Computed values

compound, symmetry, system, theory, remark, E_int of the pair (< 0 for attraction) [eV]
Nb₂Pt₂S₇Br, "Cm, monoclinic", dopants close together, PET-OMat-S (machine-learned potential), doubtful: it includes the strain energy of another functional's geometry, 1.203
Hf₂W₁₀Mo₉C₂₁, "P3, trigonal", dopant pair: middle, r2SCAN+SOC, doubtful: it includes the strain energy of another functional's geometry, 0.190
Ta₇GeCo₄, "Imma, orthorhombic", far configuration, r2SCAN, -, 0.001
Ta16Ru2C9, C2/m, close pair, HSEsol, doubtful: it includes the strain energy of another functional's geometry, 0.258
Cu₇IrAl₈O₁₆, "C2/m, monoclinic", dopants close together, r2SCAN+D3(BJ)-ATM, doubtful: it includes the strain energy of another functional's geometry, -1.490
Ta4Cr7Mo, C2221, middle pair, HISS, doubtful: it includes the strain energy of another functional's geometry, -0.041
Ta₅CdSe₁₂, "P3, trigonal", dopants close together, PET-MAD-S 1.6 (machine-learned potential), doubtful: it includes the strain energy of another functional's geometry, 0.494
Pd₈PtTe₆, "Pm, monoclinic", dopant pair: middle, r2SCAN+SOC, doubtful: it includes the strain energy of another functional's geometry, -0.006
Zn₄Ge₄SiAs₇, "P1, triclinic", dopants close together, HSE06, doubtful: it includes the strain energy of another functional's geometry, -0.136
In₃Zn₂Ga₁₀P₁₅, "P1, triclinic", dopants close together, PET-OMAD-S (machine-learned potential), -, 0.448
Mg₇PdC₄, "Amm2, orthorhombic", dopant pair: middle, HSE06, doubtful: it includes the strain energy of another functional's geometry, -0.568
Ag₄Hg₂Ge₂PS₇, "Imm2, orthorhombic", dopants close together, OFR2, doubtful: it includes the strain energy of another functional's geometry, 0.129
Na₉Li₆Mg, "R3m, rhombohedral", dopant pair: middle, PBEsol, "doubtful: the cells may differ in a second way, such as a distortion that only some of them made, so their differences needn't come from the stated change", -0.283
ZrRu₁₇, "C2/m, monoclinic", dopants close together, GFN1-xTB (tight binding), -, 0.621
Sn₂Ge₂BSi₇, "P1, triclinic", dopants close together, HSE06, doubtful: it includes the strain energy of another functional's geometry, 0.878
Y₃CuSnSeS₆, "P6₃, hexagonal", far configuration, PET-MAD-S 1.6 (machine-learned potential), -, -0.051
YCd₇Se₈, "Fmm2, orthorhombic", dopants close together, PET-OMat-S (machine-learned potential), -, 0.469
Mg₇CdGe₄O₁₆, "Cmm2, orthorhombic", dopants close together, OFR2, doubtful: it includes the strain energy of another functional's geometry, -0.081
LaZr₇Si₄, "Immm, orthorhombic", dopants close together, HSE06, doubtful: it includes the strain energy of another functional's geometry, -0.253
Ru4BeSn7, Cm, middle pair, PBEsol, doubtful, -0.297
Ta₄Nb₂Si₂C₇P, "P3m1, trigonal", far configuration, HSE06, doubtful: it includes the strain energy of another functional's geometry, -1.221
La₆Sc₃CoPt₅, "Pm, monoclinic", dopant pair: middle, r2SCAN+SOC, doubtful: it includes the strain energy of another functional's geometry, -0.039
Nb₂₄Te₇Br, "Pmmm, orthorhombic", dopant pair: middle, HSE06, doubtful: it includes the strain energy of another functional's geometry, -0.038
Ga₈As₅SeSb₂, "P1, triclinic", dopants close together, MS1, doubtful: it includes the strain energy of another functional's geometry, 0.187